Simulation summary

We ran RPBE-D3//r2SCAN+rVV10 on (3-aminopropyl)triethoxysilane adsorbed on amorphous SiO2 with 4.1 OH per nm² (associative (non-dissociative) adsorption at 0.69 nm⁻²) (remark: the same calculation in r2SCAN+rVV10 missed its lab check; one small patch, and a learned potential made the glass; the surface is metastable, as it has a lower form) and found that its energy of adsorption, negative when adsorption is favorable is -1.73 eV.

We ran vdW-DF2 on SiH$_2$Cl$_2$ on Mo(110) with one threefold-hollow O per two surface Mo atoms in a (2×1) arrangement (associative (non-dissociative) adsorption at 0.89 nm⁻²) (remark: not checked against measurements; at best metastable, as a reacted form is lower in r2SCAN+rVV10) and found that its energy of adsorption, negative when adsorption is favorable is -0.43 eV.

When HNMe2 adsorbed on bare Si(100), with buckled dimers (p(2×2)) (associative (non-dissociative) adsorption at 0.85 nm⁻²) is calculated with HSE06-D3//r2SCAN+rVV10 (remark: the same calculation in r2SCAN+rVV10 missed its lab check), the energy of adsorption, negative when adsorption is favorable is -2.06 eV.

When SiMe2(NMe2)2 adsorbed on a free monolayer of MoS2, with one top S in 16 missing (coverage 0.72 per nm², intact) is calculated with HSE06-D3//r2SCAN+rVV10 (remark: not checked against measurements), the energy of adsorption, negative when adsorption is favorable is -0.86 eV.

We ran ωB97M-V//r2SCAN+rVV10 on SiH3(NEt2) adsorbed on amorphous HfO2 with 6.7 OH per nm² (associative (non-dissociative) adsorption at 0.84 nm⁻²) (remark: not checked against measurements; one small patch, and a learned potential made the glass) and found that its energy of adsorption, negative when adsorption is favorable is -1.29 eV.

We ran HSE06-D3//r2SCAN+rVV10 on SiH$_4$ at the β-Si$_3$N$_4$(0001) surface, 6.0 Si–H bonds and 6.0 NH per nm² (associative (non-dissociative) adsorption at 0.67 nm⁻²) (remark: not checked against measurements) and found that its energy of adsorption, negative when adsorption is favorable is -0.31 eV.

We ran rev-vdW-DF2 on AlH(CH$_3$)Cl on the Al-terminated (001) surface of θ-phase CuAl$_2$ (remark: this method missed its lab check) and found that its E$_{ad}$ (negative = bound) is -1.75 eV and its formation energy (reference phases: Al(s), CH$_4$(g), HCl(g), H$_2$(g)) is -1.77 eV.

When HCHO adsorbed on TiN(111) terminated by a NH monolayer that continues the N sublattice (associative (non-dissociative) adsorption at 1.08 nm⁻²) is calculated with r2SCAN+rVV10 (remark: not checked against measurements; an idealized termination), the energy of adsorption, negative when adsorption is favorable is -0.26 eV.

When Si(OEt)4 adsorbed on amorphous Al2O3 with 7.2 OH per nm² (associative (non-dissociative) adsorption at 0.45 nm⁻²) is calculated with HSE06-D3//r2SCAN+rVV10 (remark: not checked against measurements; one small patch, and a learned potential made the glass; the surface is metastable, as it has a lower form), the energy of adsorption, negative when adsorption is favorable is -1.56 eV.

We ran optB88-vdW//rev-vdW-DF2 on CH$_3$CH$_2$OH on Ru(0001) in the presence of preadsorbed Cp (1.9 × 10¹⁴ cm⁻²) (cell cross-section 1.59 nm^2) (remark: the same calculation in rev-vdW-DF2 missed its lab check on clean surfaces) and found that its E$_{ad}$ (negative = bound) is -0.75 eV.

When adsorbed CH$_3$N(CH$_3$)CH$_2$C(CH$_3$)O on Si-terminated NiSi$_2$(111) is calculated with optB88-vdW//rev-vdW-DF2 (remark: the same calculation in rev-vdW-DF2 missed its lab check), the E$_{ad}$ (negative = bound) is -2.01 eV and the ΔE$_{form}$ (ref. CH$_4$(g), H$_2$O(g), NH$_3$(g), H$_2$(g)) is 3.34 eV.

We ran RPA+rSE@PBEsol//r2SCAN+rVV10 on HCl(ads) on freestanding ML-WS$_2$ (associative (non-dissociative) adsorption at 0.72 nm⁻²) (remark: not checked against measurements) and found that its energy of adsorption, negative when adsorption is favorable is -0.14 eV.

When MoF$_6$ on unpassivated, bare Cu(111) (associative (non-dissociative) adsorption at 1.14 nm⁻²) is calculated with r2SCAN+rVV10 (remark: this method missed its lab check), the energy of adsorption, negative when adsorption is favorable is -1.55 eV.

We ran rev-vdW-DF2//r2SCAN+rVV10 on H$_2$S on the hydroxylated (0001) surface of hexagonal La$_2$O$_3$ carrying 10.0 OH groups per nm² (associative (non-dissociative) adsorption at 0.83 nm⁻²) (remark: not checked against measurements; one of several forms of this termination; the surface is metastable, as it has a lower form; at best metastable, as a reacted form is lower in r2SCAN+rVV10) and found that its energy of adsorption, negative when adsorption is favorable is -0.46 eV.

When CH$_3$Cl(ads) on Rh(211) is calculated with optB88-vdW//rev-vdW-DF2 (remark: the same calculation in rev-vdW-DF2 missed its lab check), the E$_{ad}$ (negative = bound) is -0.87 eV and the E$_{form}$ (ref. CH$_4$(g), HCl(g), H$_2$(g)) is -0.05 eV.

We ran RPBE-D3//r2SCAN+rVV10 on acetylacetone (enol) adsorbed on bare bixbyite Y2O3(111) (associative (non-dissociative) adsorption at 0.52 nm⁻²) (remark: at best metastable, as a reacted form is lower in r2SCAN+rVV10) and found that its energy of adsorption, negative when adsorption is favorable is -1.58 eV.

When CHF3 adsorbed on bare amorphous InGaZnO4 (coverage 0.86 per nm², intact) is calculated with RPBE-D3//r2SCAN+rVV10 (remark: not checked against measurements; one small patch, and a learned potential made the glass), the energy of adsorption, negative when adsorption is favorable is -0.47 eV.

When HCHO on unpassivated, bare Ir(111) (associative (non-dissociative) adsorption at 0.98 nm⁻²) is calculated with RPBE (remark: the same calculation in r2SCAN+rVV10 missed its lab check; at best metastable, as a reacted form is lower in r2SCAN+rVV10), the energy of adsorption, negative when adsorption is favorable is -0.20 eV.